crystal; space group; system; theory; remark; result
monoclinic HfO2; P21/c; La on Hf's site next to S on O's site; PBE0; "the host may rearrange around La_Hf–S_O(+7); La_Hf–S_O(+7) may not be converged; La_Hf–S_O(+5) may not be converged; the host may rearrange around La_Hf–S_O(+5); a level of La_Hf–S_O may be missing"; trap level Et − Ev (+5/+7) 0.60 eV
CsSH; I4/m; (101)-oriented surface, terminated by Cs over CsS2H, from the bulk band edges; r2SCAN+rVV10; -; electron affinity 1.0 eV
CrOBr; Pmmn; -; r2SCAN+U+rVV10; -; "energy cost of exfoliation per unit area (ΔE_exf) 16.5 meV/Å^2; E_exf 35 meV atom⁻¹; ionization potential (IP) of the isolated layer 6.33 eV; electron affinity EEA of the free-standing monolayer 4.66 eV"
roterbärite (BiCuPdSe3); -; tin-on-bismuth substitution; r2SCAN with HSE06 band edges; -; "trap level Et − Ev (−1/0) 0.01 eV; trap depth Ec − Et (−1/0) 0.99 eV"